First-principles data

orthorhombic tridymite (SiO$_2$) [C222$_1$], uniaxially strained by +2.4% along [100]
functional: non-SCC DFTB (tight binding)
strain energy: 1.098 meV atom⁻¹
stress along the uniaxial loading direction (positive for tension): 1.048 GPa

Sn [P6$_3$/mmc], (11-20) in-plane biaxial strain of -0.8%
functional: PET-MAD-S 1.6 (machine-learned potential)
strain energy: 1.001 meV atom⁻¹
mean in-plane stress σ$_∥$ (positive = tensile): -0.582 GPa

La2FeAlO6 [R-3], -0.5% biaxial strain in the (0001) plane
functional: MACE-MPA-0 (machine-learned potential)
strain energy: 0.636 meV atom⁻¹
mean in-plane stress σ$_∥$ (positive = tensile): -1.737 GPa

Cu2CdTiS4 [I-42m], -2.25% biaxial strain in the (110) plane
functional: PET-MAD-S 1.6 (machine-learned potential)
strain energy: 6.573 meV atom⁻¹
mean in-plane stress σ$_∥$ (positive = tensile): -2.399 GPa

Sc$_2$O$_3$ [C2/m], uniaxial strain ∥ [001]: -3.6%, transverse dimensions constant
functional: PET-OMat-S (machine-learned potential)
strain energy: 13.14 meV atom⁻¹
stress along the uniaxial loading direction (positive for tension): -9.857 GPa

Ti$_3$VSi$_4$ [Pmmm], +3% biaxial strain parallel to (010), zero out-of-plane strain
functional: PBE
strain energy: 27.48 meV atom⁻¹
mean in-plane stress σ$_∥$ (positive = tensile): 9.520 GPa

orthorhombic perovskite BaTiO$_3$, uniaxially strained by -0.75% along [001]
functional: PBEsol
strain energy: 0.492 meV atom⁻¹
stress along the uniaxial loading direction (positive for tension): -1.414 GPa

Hg$_5$Se$_2$Te$_3$ [R3m], (001) in-plane biaxial strain of +1%
functional: Stillinger-Weber (force field)
strain energy: 1.434 meV atom⁻¹
mean in-plane stress σ$_∥$ (positive = tensile): 0.729 GPa

Al$_2$NP [R3m], uniaxially strained by +1.6% along [1-100]
functional: BLYP
strain energy: 1.753 meV atom⁻¹
stress along the uniaxial loading direction (positive for tension): 2.206 GPa

PbWS$_2$Se$_2$ [P2/m], uniaxial strain ∥ [001]: +1.6%, transverse dimensions constant
functional: rev-vdW-DF2
strain energy: 1.766 meV atom⁻¹
stress along the uniaxial loading direction (positive for tension): 1.515 GPa

LiFeN [P63mc], -1.5% uniaxial strain along [0001]
functional: MACE-MPA-0 (machine-learned potential)
remark: doubtful: it relaxed to a cell whose proportions differ from the given one's by over 8%
strain energy: 0.745 meV atom⁻¹
stress along the uniaxial loading direction (positive for tension): -1.499 GPa

Sc4InN5 [C2/m], -1.5% uniaxial strain along [010]
functional: PET-MAD-S 1.6 (machine-learned potential)
strain energy: 3.059 meV atom⁻¹
stress along the uniaxial loading direction (positive for tension): -5.697 GPa